Simulation summary

Ac$_3$MnRe$_2$N$_8$ in No. 164 | r2SCAN | mean atoms-in-molecules (AIM) basin volume for Mn 9.5 Å3 | mean atoms-in-molecules (AIM) basin volume for Ac 22.0 Å3 | mean atoms-in-molecules (AIM) basin volume for Re 12.2 Å3 | mean atoms-in-molecules (AIM) basin volume for N 14.5 Å3
TlMgBr$_3$ in No. 62 | r2SCAN+rVV10 | mean atoms-in-molecules (AIM) basin volume for Tl 29.7 Å3 | mean atoms-in-molecules (AIM) basin volume for Mg 6.0 Å3 | mean atoms-in-molecules (AIM) basin volume for Br 35.0 Å3
SrLa11 in P6/mmm | r2SCAN | mean atoms-in-molecules (AIM) basin volume for Sr 27.0 Å3 | mean atoms-in-molecules (AIM) basin volume for La 40.0 Å3
Zr$_5$Pd$_4$Zn in No. 123 | r2SCAN | mean atoms-in-molecules (AIM) basin volume for Zr 15.1 Å3 | mean atoms-in-molecules (AIM) basin volume for Pd 22.5 Å3 | mean atoms-in-molecules (AIM) basin volume for Zn 19.4 Å3
SrCoPdGe2 in I-4m2 | r2SCAN | mean atoms-in-molecules (AIM) basin volume for Sr 18.0 Å3 | mean atoms-in-molecules (AIM) basin volume for Co 15.2 Å3 | mean atoms-in-molecules (AIM) basin volume for Pd 20.4 Å3 | mean atoms-in-molecules (AIM) basin volume for Ge 20.6 Å3
NiRh$_5$Zn$_6$ in No. 71 | r2SCAN | mean atoms-in-molecules (AIM) basin volume for Ni 12.3 Å3 | mean atoms-in-molecules (AIM) basin volume for Rh 16.2 Å3 | mean atoms-in-molecules (AIM) basin volume for Zn 10.6 Å3
Gd$_3$RhAl$_3$Ge$_2$ in No. 189 | r2SCAN | mean atoms-in-molecules (AIM) basin volume for Gd 17.9 Å3 | mean atoms-in-molecules (AIM) basin volume for Rh 31.5 Å3 | mean atoms-in-molecules (AIM) basin volume for Al 12.6 Å3 | mean atoms-in-molecules (AIM) basin volume for Ge 29.0 Å3
Pd$_3$Au$_2$Ge in No. 65 | r2SCAN | mean atoms-in-molecules (AIM) basin volume for Pd 15.3 Å3 | mean atoms-in-molecules (AIM) basin volume for Au 18.0 Å3 | mean atoms-in-molecules (AIM) basin volume for Ge 12.8 Å3
LuOBr in No. 129 | r2SCAN+rVV10 | mean atoms-in-molecules (AIM) basin volume for Lu 12.9 Å3 | mean atoms-in-molecules (AIM) basin volume for O 11.6 Å3 | mean atoms-in-molecules (AIM) basin volume for Br 33.6 Å3
Y3Pt4Zn2 in C2/m | r2SCAN | mean atoms-in-molecules (AIM) basin volume for Y 14.8 Å3 | mean atoms-in-molecules (AIM) basin volume for Pt 26.4 Å3 | mean atoms-in-molecules (AIM) basin volume for Zn 14.7 Å3
Sr$_3$In$_2$Sn$_2$ in No. 71 | r2SCAN | mean atoms-in-molecules (AIM) basin volume for Sr 22.9 Å3 | mean atoms-in-molecules (AIM) basin volume for In 35.9 Å3 | mean atoms-in-molecules (AIM) basin volume for Sn 49.3 Å3
In$_4$Ga$_2$Bi$_3$ in No. 2 | r2SCAN+rVV10 | mean atoms-in-molecules (AIM) basin volume for In 25.9 Å3 | mean atoms-in-molecules (AIM) basin volume for Ga 21.5 Å3 | mean atoms-in-molecules (AIM) basin volume for Bi 32.0 Å3